Simulation summary

Formula  Space group  Method  Volume per atom [Å³/atom]
AuTcSc$_{2}$  No. 123  r²SCAN  17.9